First-principles data

Sb$_\text{i}$ diffusion in c-boron arsenide (path: the lowest for long-range travel, charge +1) was studied in r2SCAN (remark: it may have changed its form; not checked against measurements), where its migration barrier at +2% biaxial strain in the (001) plane in the most favourable orientation equals 3.268 eV.